Mg₃In (space group R3̄m, rhombohedral) by r²SCAN → formation energy -0.11 eV/atom